{"compound": "hafnium(IV) oxide", "space_group": "Pca2_1", "system": "fluorine-for-oxygen substitution neighboring an interstitial hydrogen atom, net charge -2, oxygen site of coordination number 3, defect symmetry C1", "method": "RPBE at r²SCAN's lattice", "bond length H-Hf (the shortest at the defect, 96-site cell, one k-point) [Å]": 1.909, "bond length F-H (at the defect, 96-site cell, one k-point) [Å]": 2.174}